We ran transition-state theory on r²SCAN+rVV10 on the reaction [C2H5S]* + Hf(NMe2)4 → NMe2* + [C2H5S]Hf(NMe2)3 (Hf(NMe2)4 = tetrakis(dimethylamido)hafnium) at a full inhibitor layer of ethanethiol (bound by EtSH + OH* → C2H5S* + H2O; 3.3 per nm²), less one molecule per cell, on a-HfO2 with a surface OH coverage of 6.7 per nm² (1.19 nm² supercell, gas pressure 10 Pa) (remark: not checked against measurements; an unconfirmed saddle; one patch of a glass that a learned potential made; with estimated vibrations) and found that its log10 of the prefactor of the reaction from the adsorbed state in s⁻¹ (250 °C) is 7.5 and its log10 of the rate constant of the reaction from the adsorbed state in s⁻¹ (250 °C) is -0.2.
We ran transition-state theory on r²SCAN+rVV10 on the reaction Si2Cl6 → Si2Cl5* + Cl* at a full inhibitor layer of (dimethylamino)trimethylsilane (bound by SiMe3(NMe2) → SiC5H14N* + ½ H2; 2.0 per nm²) on bare W(110) (1.48 nm² cell, gas at 10 Pa) (remark: not checked against measurements; from a constrained structure, not a true saddle; the inhibitors move aside, over an unknown barrier; the rate leaves out the wait in a deeper state, so may be far too fast; the top may be a constrained point on the way into the layer; with estimated vibrations) and found that its log10 of the prefactor of the reaction from the adsorbed state in s⁻¹ (400 °C) is 12.2 and its log10 of the rate constant of the reaction from the adsorbed state in s⁻¹ (400 °C) is 2.8.
When the reaction HfCp2Me2 → Hf(C5H5)2Me* + Me* (HfCp2Me2 = bis(cyclopentadienyl)dimethylhafnium) on hydroxylated monoclinic ZrO2(-111), with 4.5 bridging OH per nm² (1.33 nm² cell, gas at 10 Pa) is calculated with transition-state theory on r²SCAN+rVV10 (remark: this method missed its lab check on sticking probabilities; a lower path may exist; includes a rearrangement of the surface; with estimated vibrations), the log10 of the prefactor of the reaction from the adsorbed state in s⁻¹ (250 °C) is 12.0 and the log10 of the rate constant of the reaction from the adsorbed state in s⁻¹ (250 °C) is 6.7.
We ran transition-state theory on r²SCAN+rVV10 on the reaction [C2H5O]* + Mo(PhEt)2 → [C2H5O]Mo(PhEt)* + PhEt (Mo(PhEt)2 = bis(ethylbenzene)molybdenum) at a full inhibitor layer of ethanol (bound by EtOH → C2H5O* + ½ H2; 5.9 per nm²), less one molecule per cell, on bare (110) face of molybdenum (1.54 nm² supercell, gas pressure 10 Pa) (remark: not checked against measurements; from a constrained structure, not a true saddle; the reference layer relaxed to a lower form; with estimated vibrations) and found that its log10 of the prefactor of the reaction from the adsorbed state in s⁻¹ (250 °C) is 12.5 and its log10 of the rate constant of the reaction from the adsorbed state in s⁻¹ (250 °C) is -12.4.
When the reaction [C5H7O2]* + Hf(NMe2)4 → NMe2* + [C5H7O2]Hf(NMe2)3 (Hf(NMe2)4 = tetrakis(dimethylamido)hafnium) at a full inhibitor layer of acetylacetone (enol) (bound by Hacac + NH2* → C5H7O2* + NH3; 3.4 per nm²), less one molecule per cell, on amorphous Si3N4 with 4.3 NH2 and 4.3 NH per nm² (1.16 nm² cell, gas at 10 Pa) is calculated with transition-state theory on r²SCAN+rVV10 (remark: not checked against measurements; from a constrained structure, not a true saddle; its edge-sharing tetrahedra may be unusually reactive; one patch of a glass that a learned potential made; the slab has a lower form; with estimated vibrations), the log10 of the prefactor of the reaction from the adsorbed state in s⁻¹ (250 °C) is 13.1 and the log10 of the rate constant of the reaction from the adsorbed state in s⁻¹ (250 °C) is -26.0.
When the reaction [C2H3O2]* + Ru(cymene)(chd) → [C2H3O2]Ru(cymene)* + chd (Ru(cymene)(chd) = (1,3-cyclohexadiene)(p-cymene)ruthenium) at a full inhibitor layer of acetic acid (bound by AcOH + OH* → C2H3O2* + H2O; 3.4 per nm²), less one molecule per cell, on amorphous SiO2 with 4.1 OH per nm² (1.45 nm² cell, gas at 10 Pa) is calculated with transition-state theory on r²SCAN+rVV10 (remark: not checked against measurements; from a constrained structure, not a true saddle; one patch of a glass that a learned potential made; the slab has a lower form; the true top may be higher; with estimated vibrations), the log10 of the prefactor of the reaction from the adsorbed state in s⁻¹ (250 °C) is 12.5 and the log10 of the rate constant of the reaction from the adsorbed state in s⁻¹ (250 °C) is -17.4.
When the reaction Ti(NMe2)4 → Ti(NMe2)3* + NMe2* (Ti(NMe2)4 = tetrakis(dimethylamido)titanium) at a full inhibitor layer of bis(dimethylamino)dimethylsilane (bound by SiMe2(NMe2)2 → SiC6H17N2* + ½ H2; 1.9 per nm²), less one molecule per cell, on bare (0001) face of ruthenium (1.57 nm² supercell, gas pressure 10 Pa) is calculated with transition-state theory on r²SCAN+rVV10 (remark: not checked against measurements; from a constrained structure, not a true saddle; the inhibitors move aside, over an unknown barrier; the top may be a constrained point on the way into the layer; with estimated vibrations), the log10 of the prefactor of the reaction from the adsorbed state in s⁻¹ (250 °C) is 8.5 and the log10 of the rate constant of the reaction from the adsorbed state in s⁻¹ (250 °C) is 2.4.
When the reaction Et2S → C4H9S* + H* (by C-H scission, on the surface's metal atoms; Et2S = diethyl sulfide) on clean (100) surface of TiN (1.16 nm² supercell, gas pressure 10 Pa) is calculated with transition-state theory on r²SCAN+rVV10 (remark: this method missed its lab check on sticking probabilities; with estimated vibrations), the log10 of the prefactor of the reaction from the adsorbed state in s⁻¹ (250 °C) is 14.3 and the log10 of the rate constant of the reaction from the adsorbed state in s⁻¹ (250 °C) is -0.4.
When the reaction Ta(NMe2)5 → Ta(NMe2)4* + NMe2* (Ta(NMe2)5 = pentakis(dimethylamido)tantalum) on a-Al2O3 with a surface OH coverage of 7.2 per nm² (1.11 nm² supercell, gas pressure 10 Pa) is calculated with transition-state theory on r²SCAN+rVV10 (remark: this method missed its lab check on sticking probabilities; a higher saddle may lie on the way; a lower path may exist; crowded by its periodic images; includes a rearrangement of the surface; one patch of a glass that a learned potential made; other bonds change too; the slab has a lower form; with estimated vibrations), the log10 of the prefactor of the reaction from the adsorbed state in s⁻¹ (250 °C) is 15.1 and the log10 of the rate constant of the reaction from the adsorbed state in s⁻¹ (250 °C) is -12.4.
We ran transition-state theory on r²SCAN+rVV10 on the reaction MoO2Cl2 → MoOCl2* + O* at a full inhibitor layer of aniline (bound by aniline → C6H6N* + H*; 4.5 per nm²) on clean TiSi2(001) with the C54 structure (1.57 nm² supercell, gas pressure 10 Pa) (remark: not checked against measurements; from a constrained structure, not a true saddle; the slab has a lower form; the top may be a constrained point on the way into the layer; with estimated vibrations) and found that its log10 of the prefactor of the reaction from the adsorbed state in s⁻¹ (400 °C) is 12.1 and its log10 of the rate constant of the reaction from the adsorbed state in s⁻¹ (400 °C) is 3.5.
When the reaction [C4H9S]* + SiH2I2 → I* + [C4H9S]SiH2I* at a full inhibitor layer of butanethiol (bound by BuSH → C4H9S* + ½ H2; 6.1 per nm²) on bare (111) face of copper (1.48 nm² supercell, gas pressure 10 Pa) is calculated with transition-state theory on r²SCAN+rVV10 (remark: not checked against measurements; a higher saddle may lie on the way; an inhibitor lifts off the surface, over an unknown barrier; from a constrained structure, not a true saddle; includes a rearrangement of the surface; the top may be a constrained point on the way into the layer; with estimated vibrations), the log10 of the prefactor of the reaction from the adsorbed state in s⁻¹ (400 °C) is 14.2 and the log10 of the rate constant of the reaction from the adsorbed state in s⁻¹ (400 °C) is -6.5.
When the reaction MoO2Cl* + H2 → MoHOCl(OH)* on amorphous MoO3 with 4.1 OH per nm² (a model of molybdenum's native oxide), carrying the product of O-H* + MoO2Cl2 → O-MoO2Cl* + HCl (1.46 nm² supercell, gas pressure 10 Pa) is calculated with transition-state theory on r²SCAN+rVV10 (remark: not checked against measurements; one patch of a glass that a learned potential made; the precursor's own reaction is doubtful), the log10 of the prefactor of the reaction from the adsorbed state in s⁻¹ (250 °C) is 9.2 and the log10 of the rate constant of the reaction from the adsorbed state in s⁻¹ (250 °C) is -4.5.
When the reaction Si-H* + Si2H6 → Si-SiH2(SiH3)* + H2 on H/Si0.5Ge0.5(100)-(2×1) (two H per dimer, one on each atom) (1.22 nm² supercell, gas pressure 10 Pa) is calculated with transition-state theory on r²SCAN+rVV10 (remark: this method missed its lab check on sticking probabilities; one random arrangement of the alloy; other bonds change too; with estimated vibrations), the log10 of the prefactor of the reaction from the adsorbed state in s⁻¹ (250 °C) is 12.4 and the log10 of the rate constant of the reaction from the adsorbed state in s⁻¹ (250 °C) is -8.9.
We ran transition-state theory on r²SCAN+rVV10 on the reaction O-[C3H9Si]* + MoCl5 → O-MoCl4* + [C3H9Si]Cl at a full inhibitor layer of (dimethylamino)trimethylsilane (bound by SiMe3(NMe2) + H* → SiC3H9* + C2H7N; 2.5 per nm²), less one molecule per cell, on a-Si2N2O with mixed termination (1.7 NH2 + 3.4 OH + 3.4 NH per nm²) (1.18 nm² supercell, gas pressure 10 Pa) (remark: not checked against measurements; its edge-sharing tetrahedra may be unusually reactive; one patch of a glass that a learned potential made; the slab has a lower form; with estimated vibrations) and found that its log10 of the prefactor of the reaction from the adsorbed state in s⁻¹ (400 °C) is 9.3 and its log10 of the rate constant of the reaction from the adsorbed state in s⁻¹ (400 °C) is -6.9.
We ran transition-state theory on r²SCAN+rVV10 on the reaction aniline → aniline* (which only swaps a proton with the surface) on amorphous TiO2 with 4.1 OH per nm² (1.46 nm² cell, gas at 10 Pa) (remark: this method missed its lab check on sticking probabilities; one patch of a glass that a learned potential made; the saddle may be that of another motion; the step only swaps a proton, and leaves the molecule whole; with estimated vibrations) and found that its log10 of the prefactor of the reaction from the adsorbed state in s⁻¹ (250 °C) is 12.9 and its log10 of the rate constant of the reaction from the adsorbed state in s⁻¹ (250 °C) is 1.8.
When the reaction Si-H* + Ru(tmm)(CO)3 → Si-Ru(CO)3(tmm·H)* (Ru(tmm)(CO)3 = tricarbonyl(trimethylenemethane)ruthenium) at a full inhibitor layer of butylphosphonic acid (bound by BuPO3H2 + H* → PC4H10O3* + H2; 5.1 per nm²) on silicon (100) surface, 2×1 dimer reconstruction, with one hydrogen atom on each dimer atom (1.18 nm² supercell, gas pressure 10 Pa) is calculated with transition-state theory on r²SCAN+rVV10 (remark: not checked against measurements; a surface atom is drawn up, over an unknown barrier; from a constrained structure, not a true saddle; its electronic state is in doubt; other bonds change too; with estimated vibrations), the log10 of the prefactor of the reaction from the adsorbed state in s⁻¹ (250 °C) is 14.4 and the log10 of the rate constant of the reaction from the adsorbed state in s⁻¹ (250 °C) is -46.7.